First-principles data

1. Zr₂Y₂O₂N₂I₃F (Pmmn): r2SCAN+rVV10 bulk modulus 46 GPa
2. MnAu₆Zn intermetallic (Pcca): DFT-r2SCAN volume 16.8 Å³ per atom
3. K₅Ti₃F₁₄ (potassium titanium fluoride) (P4/mnc): r2SCAN+U shear modulus 17 GPa, Young's modulus 44 GPa
4. Ni2ZrO4 (P41): r2SCAN+U density 5.59 g/cm³, energy above competing phases 158 meV/atom